NaLi3(NH2)4 in I-4, electrons / HSE06 + spin-orbit coupling / Seebeck coefficient α for a doping density of 1e+18/cm³ at 600 K -509 μV K⁻¹ / Seebeck coefficient α for a doping density of 1e+19/cm³ at 600 K -313 μV K⁻¹ / Seebeck coefficient α for a doping density of 1e+20/cm³ at 600 K -136 μV K⁻¹